Computed values

* acetone adsorbed on α-quartz SiO2(0001) with 9.7 geminal silanols per nm², molecular adsorption, coverage 0.70 nm⁻²: ωB97M-V//r2SCAN+rVV10 (remark: the same calculation in r2SCAN+rVV10 missed its lab check) energy of adsorption, negative when adsorption is favorable -0.54 eV
* MeOH adsorbed on hydroxylated monoclinic HfO2(-111), with 2.3 terminal OH, 2.3 bridging OH and 2.3 H2O per nm², molecular adsorption, coverage 0.76 nm⁻²: RPBE-D3//r2SCAN+rVV10 (remark: not checked against measurements) energy of adsorption, negative when adsorption is favorable -0.90 eV
* Al(CH3)3 on Si(111) with every top-layer Si atom capped by one F, molecular adsorption, coverage 0.87 nm⁻²: r2SCAN+rVV10 (remark: not checked against measurements; an idealized termination; counts from the monomer, though the vapour can be largely dimers) energy of adsorption, negative when adsorption is favorable -0.38 eV
* NH2 adsorbed on Ru(0001), with a quarter layer of O in hcp hollows (2×2), coverage 0.99 per nm², intact: RPBE (remark: not checked against measurements) energy of adsorption, negative when adsorption is favorable -2.41 eV
* HfCl4 adsorption on GaN(10-10) bearing Ga–NH2 and N–H terminations, one per top atom, molecular adsorption, coverage 1.01 nm⁻²: r2SCAN+rVV10 (remark: not checked against measurements) energy of adsorption, negative when adsorption is favorable -2.46 eV
* MoO2Cl2/Mo(321): r2SCAN+rVV10//rev-vdW-DF2 (remark: the same calculation in rev-vdW-DF2 missed its lab check; some starts fell apart, so it may be short-lived) Ead (negative = bound) -6.82 eV, reaction energy to form it from solid molybdenum and gaseous HCl, H2O and H2 -7.13 eV
* CH3F(ads) on a-Al2O3, OH site density 7.2 /nm², molecular adsorption, coverage 0.90 nm⁻²: rev-vdW-DF2//r2SCAN+rVV10 (remark: not checked against measurements; one small patch, and a learned potential made the glass; the surface is metastable, as it has a lower form) energy of adsorption, negative when adsorption is favorable -0.53 eV
* Hf(MeCp)2Me(OMe) adsorbed on amorphous Si3N4 with 4.3 NH2 and 4.3 NH per nm², coverage 0.43 per nm², intact: rev-vdW-DF2//r2SCAN+rVV10 (remark: not checked against measurements; one small patch, and a learned potential made the glass; the surface is metastable, as it has a lower form) energy of adsorption, negative when adsorption is favorable -0.86 eV